Formula & Symmetry & Case & Theory & Remark & Result \\
\hline
transition state for diffusion of B into the Si/Ti-terminated C54-TiSi2(131) surface & - & axes a < b < c, 1.4 B atoms/nm², between its most stable site on the surface and that up to 2.15 Å deep & rev-vdW-DF2 & the saddle leads to a state with a displaced host atom & ν$_⊥$(B) (lower of two modes perpendicular to the path, fixed host) 412 cm⁻¹; frequency ν of the stiffer of the two B vibrations perpendicular to the diffusion path, host held fixed 623 cm⁻¹ \\
amorphous In-Ga-Zn-O (In:Ga:Zn = 2:1:1) & - & O atom (bonded to 2 In, 1 Ga and 1 Zn; 3.98 Å from the defect) at interstitial H (charge +1; as a hydroxyl; nearest metals Zn at 2.5 Å, In at 2.6 Å, Zn at 2.7 Å, Ga at 2.9 Å and Zn at 2.9 Å) & HSE06 on r2SCAN geometries & such values missed their lab check; a learned potential made the glass; includes a lasting rearrangement of the glass & ¹⁷O quadrupole coupling C_Q (eQV_zz/h) 2.83 MHz \\
amorphous In-Ga-Zn-O (In:Ga:Zn = 2:1:3) & - & O atom (neighbours Zn at 1.89 Å (which has 4 O), Zn at 1.91 Å (4 O), In at 2.19 Å (6 O), Zn at 2.45 Å (5 O); 3.4 Å from the defect) at an O vacancy holding one H (charge 0; as H on metal; the missing O was bonded to 1 In and 2 Zn; nearest metals Zn at 1.9 Å, In at 2.2 Å, Zn at 2.2 Å, In at 2.8 Å and Zn at 3.1 Å) & HSE06 on r2SCAN geometries & a learned potential made the glass; it may ionize in a larger cell; this form is never the stable one in HSE06 & integrated s spin density within the atom's PAW sphere 0.004 electrons; n$_p$↑ − n$_p$↓ within the atomic PAW sphere 0.036 electrons \\
gas-phase reaction MoH2Cp2 + Si(NH2)(OSiH3)3 → MoH(NH2)Cp2 + SiH(OSiH3)3 & - & second reactant: a molecular model of an amino group on oxide; surface modeled: silicon oxynitride & ωB97M-V//ωB97X-D3(BJ) & - & Eckart tunnelling factor κ at 100 °C for the highest TS 1; Eckart tunnelling factor κ at 200 °C for the highest TS 1; Eckart tunnelling factor κ at 300 °C for the highest TS 1; Eckart tunnelling factor κ at 400 °C for the highest TS 1 \\
Zn-doped InSb (F-43m, 9.0×10²⁰ cm⁻³, 6.25% of In sites substituted) & - & periodic doping, neutral charge state, lattice vectors held at pristine r2SCAN+rVV10 values, SOC off & TASK on r2SCAN geometries & the same calculation in HSE06 missed its lab check & theoretical energy gap change of the dopant-free host with an equal number of holes in a homogeneous neutralizing background 0.007 eV; increase in the optical gap ΔE$_g$,opt (undoped host, equal hole density in jellium) 0.629 eV; optical effective mass for the same hole doping modelled by a uniform neutralising background instead of dopants 0.390 m₀; unscreened plasma energy of the undoped host at the same hole concentration with a jellium background 1.79 eV \\
m-hafnia & - & vacancy on the Hf sublattice neighboring W substituting for Hf, charge -3, spin 1/2, about C1 symmetry, nucleus: Hf with 7 O at 2.04 to 2.23 Å, 3.44 Å from the atom with the most spin & DD-PBE0 on HSE06 geometries & - & Voronoi spin population of the atom 0.005 electrons \\
pristine Ru(0001) slab & - & band of the rock of CH3 bonded to N (the highest in wavenumber of 3 such; one mode per cell) at the reacting site before the step NMe2* → NMe* + CH3* (earlier: NMe2 is adsorbed alone), supercell cross-section 1.0 nm² & r2SCAN+rVV10 & not checked against measurements & out-of-plane IR intensity per cell 3.6 km/mol \\
α-quartz GeO2 & P3121 & Mg on Ge's site, charge -1, spin 1/2, about C2 symmetry, nucleus: Ge with 4 O at 1.74 to 1.76 Å, 1.74 Å from the atom with the most spin, mean of 2 alike & DD-PBE0 on HSE06 geometries & - & germanium-73 quadrupole coupling constant (QCC) 19.7 MHz; Voronoi spin population of the atom -0.006 electrons \\
zinc-blende GaP & F-43m & Pd on Ga's site & HSE06 & - & full width at half maximum of the emission band at 300 K for hole capture at charge -2 0.26 eV \\
F-covered bixbyite Y$_2$O$_3$(111) with 3.1 F atoms per nm² & - & reaction Y* + 3 F* + 3 HCOOH(g) → Y vacancy + Y(HCOO)3(g) + 3 HF(g) at a top Y atom (originally bonded to 3 O and 3 F), 1.94 nm^2 surface supercell & HSE06-D3(BJ)//r2SCAN+rVV10 & r2SCAN+rVV10 missed its lab check on which materials etch & ΔE$_{overall}$ per atom removed 7.91 eV \\
amorphous In-Ga mixed oxide with a molar In-to-Ga ratio of 3:1 & - & In atom (bonded to 6 O; to 5 O without the defect; 3.61 Å from the defect) at interstitial H (charge -1; as H on metal; nearest metals Ga at 1.6 Å, In at 2.4 Å, In at 3.1 Å, In at 3.3 Å and Ga at 3.6 Å) & LAK on r2SCAN geometries & such values missed their lab check, which had only other elements; a learned potential made the glass; usually not the lowest form at this charge; includes a lasting rearrangement of the glass & C_Q(¹¹⁵In) 213 MHz \\
the reaction Ni(iPr-amd)2* → Ni(iPr-amd)* + iPr-amd* on Al/Ni-terminated NiAl(110) precovered with 7.3 CH3 per nm² & - & 1.64 nm² cell, iPr-amd: N,N'-diisopropylacetamidinate & optB88-vdW//rev-vdW-DF2 & the same calculation in rev-vdW-DF2 missed its lab check on clean surfaces' barriers; the barrier may be too high, as the path starts above the reactants' lowest state; only an estimate, as no saddle converged & activation energy from the adsorbed reactant 2.74 eV; E$_a$,app (from the gas-phase reactant) 1.30 eV \\